Simulation summary

Formula & Space group & Method & Result \\
\hline
C1 Ga1 V2 & R3m, No. 160 & GGA-PBEsol & direction-averaged ρλ 12.72 10⁻¹⁶ Ω m²; (ρλ)_ab 9.527 10⁻¹⁶ Ω m²; out-of-plane (c-axis) ρλ product 38.53 10⁻¹⁶ Ω m²; νH 0.210; isotropic aggregate VP 7.510 km/s; vt (polycrystal) 4.551 km/s \\
P2 Sc1 Zr1 & P4/mmm, No. 123 & GGA-PBEsol & direction-averaged ρλ 13.41 10⁻¹⁶ Ω m²; (ρλ)_ab 13.89 10⁻¹⁶ Ω m²; out-of-plane (c-axis) ρλ product 12.55 10⁻¹⁶ Ω m²; νH 0.247; isotropic aggregate VP 7.074 km/s; vt (polycrystal) 4.098 km/s \\
Ca2 Cu1 Sr1 & P4mm, No. 99 & GGA-PBEsol & direction-averaged ρλ 19.00 10⁻¹⁶ Ω m²; (ρλ)_ab 19.46 10⁻¹⁶ Ω m²; out-of-plane (c-axis) ρλ product 18.14 10⁻¹⁶ Ω m²; νH 0.268; isotropic aggregate VP 3.671 km/s; vt (polycrystal) 2.066 km/s \\
Ir1 Sr1 Zn2 & R3m, No. 160 & GGA-PBEsol & direction-averaged ρλ 18.30 10⁻¹⁶ Ω m²; (ρλ)_ab 15.22 10⁻¹⁶ Ω m²; out-of-plane (c-axis) ρλ product 30.71 10⁻¹⁶ Ω m²; νH 0.331; isotropic aggregate VP 3.604 km/s; vt (polycrystal) 1.812 km/s \\
MgSr2Zn & P4/mmm & GGA-PBEsol & direction-averaged ρλ 17.79 10⁻¹⁶ Ω m²; (ρλ)_ab 17.12 10⁻¹⁶ Ω m²; out-of-plane (c-axis) ρλ product 19.32 10⁻¹⁶ Ω m²; νH 0.232; isotropic aggregate VP 3.601 km/s; vt (polycrystal) 2.128 km/s \\
Mg1 Sn1 Zr2 & P4/mmm, No. 123 & GGA-PBEsol & direction-averaged ρλ 10.72 10⁻¹⁶ Ω m²; (ρλ)_ab 10.34 10⁻¹⁶ Ω m²; out-of-plane (c-axis) ρλ product 11.56 10⁻¹⁶ Ω m²; νH 0.283; isotropic aggregate VP 4.948 km/s; vt (polycrystal) 2.721 km/s \\
Cu2 Ni1 Sr1 & R3m, No. 160 & GGA-PBEsol & direction-averaged ρλ 13.67 10⁻¹⁶ Ω m²; (ρλ)_ab 11.24 10⁻¹⁶ Ω m²; out-of-plane (c-axis) ρλ product 24.05 10⁻¹⁶ Ω m²; νH 0.304; isotropic aggregate VP 4.252 km/s; vt (polycrystal) 2.255 km/s \\
Ir1 Ta1 & P4/mmm, No. 123 & GGA-PBEsol & direction-averaged ρλ 6.243 10⁻¹⁶ Ω m²; (ρλ)_ab 6.083 10⁻¹⁶ Ω m²; out-of-plane (c-axis) ρλ product 6.588 10⁻¹⁶ Ω m²; νH 0.321; isotropic aggregate VP 4.821 km/s; vt (polycrystal) 2.475 km/s \\
Au1 Ga1 Zr2 & P4/mmm, No. 123 & GGA-PBEsol & direction-averaged ρλ 9.711 10⁻¹⁶ Ω m²; (ρλ)_ab 7.634 10⁻¹⁶ Ω m²; out-of-plane (c-axis) ρλ product 21.31 10⁻¹⁶ Ω m²; νH 0.332; isotropic aggregate VP 4.408 km/s; vt (polycrystal) 2.209 km/s \\
Ba1 Pt1 Sn2 & R3̄m, No. 166 & GGA-PBEsol & direction-averaged ρλ 19.89 10⁻¹⁶ Ω m²; (ρλ)_ab 16.27 10⁻¹⁶ Ω m²; out-of-plane (c-axis) ρλ product 35.87 10⁻¹⁶ Ω m²; νH 0.297; isotropic aggregate VP 3.396 km/s; vt (polycrystal) 1.826 km/s \\
Al1 Mo1 Nb1 Ta1 & P4mm, No. 99 & GGA-PBEsol & direction-averaged ρλ 12.93 10⁻¹⁶ Ω m²; (ρλ)_ab 11.46 10⁻¹⁶ Ω m²; out-of-plane (c-axis) ρλ product 17.36 10⁻¹⁶ Ω m²; νH 0.322; isotropic aggregate VP 5.425 km/s; vt (polycrystal) 2.779 km/s \\
Ba1 Ga1 Ni1 Zn1 & R3m, No. 160 & GGA-PBEsol & direction-averaged ρλ 15.98 10⁻¹⁶ Ω m²; (ρλ)_ab 12.40 10⁻¹⁶ Ω m²; out-of-plane (c-axis) ρλ product 37.72 10⁻¹⁶ Ω m²; νH 0.369 \\
Ir1 Nb2 Rh1 & P4/mmm, No. 123 & GGA-PBEsol & direction-averaged ρλ 6.329 10⁻¹⁶ Ω m²; (ρλ)_ab 5.658 10⁻¹⁶ Ω m²; out-of-plane (c-axis) ρλ product 8.297 10⁻¹⁶ Ω m²; νH 0.329; isotropic aggregate VP 5.531 km/s; vt (polycrystal) 2.790 km/s \\
W2CGe & R3m & GGA-PBEsol & direction-averaged ρλ 8.869 10⁻¹⁶ Ω m²; (ρλ)_ab 7.998 10⁻¹⁶ Ω m²; out-of-plane (c-axis) ρλ product 11.34 10⁻¹⁶ Ω m²; νH 0.365; isotropic aggregate VP 4.886 km/s; vt (polycrystal) 2.251 km/s \\
Hf1 Mo3 & P4/mmm, No. 123 & GGA-PBEsol & direction-averaged ρλ 6.652 10⁻¹⁶ Ω m²; (ρλ)_ab 6.609 10⁻¹⁶ Ω m²; out-of-plane (c-axis) ρλ product 6.740 10⁻¹⁶ Ω m²; νH 0.334; isotropic aggregate VP 5.333 km/s; vt (polycrystal) 2.661 km/s \\
Al1 C2 W1 & P3m1, No. 156 & GGA-PBEsol & direction-averaged ρλ 15.30 10⁻¹⁶ Ω m²; (ρλ)_ab 17.34 10⁻¹⁶ Ω m²; out-of-plane (c-axis) ρλ product 12.38 10⁻¹⁶ Ω m²; νH 0.362; isotropic aggregate VP 5.862 km/s; vt (polycrystal) 2.729 km/s \\